DFT results

1. HfZr3O8 (I-42m), at 12 GPa: rVV10 m_e* 0.78 m₀
2. In2Sc4YN7 (R3m, no. 160): AM05 m_e* 0.45 m₀
3. Sn3ZrS8 (R-3m, no. 166), uniaxial [0001] strain of -1%: PBE m_e* 0.47 m₀
4. GaInS2 (R3m, no. 160): PBE+D3(BJ) m_e* 0.16 m₀
5. Ga4TeSe2S (R3m), -2.4% biaxial strain in the (0001) plane: PBE+D3(BJ) m_e* 0.33 m₀
6. tetragonal TiPbO3: GLLB-SC (remark: doubtful) m_e* 1.05 m₀
7. Mo2Se3Te (Imm2, no. 44), (010) plane strained biaxially by -3%: rev-vdW-DF2 (remark: doubtful) m_e* 0.47 m₀
8. SnAlKO4 (P31c, no. 159): r2SCAN m_e* 0.48 m₀
9. SnTiPbSrO6 (R3m, no. 160), uniaxial [0001] strain of +1.5%: GLLB-SC m_e* 0.49 m₀
10. AgIO3 (P63): PBE m_e* 0.84 m₀
11. LuF3 (P-3m1), -1.2% biaxial strain in the (0001) plane: PBE m_e* 0.51 m₀
12. GeSi3C4 (Cm, no. 8): PBE m_e* 0.36 m₀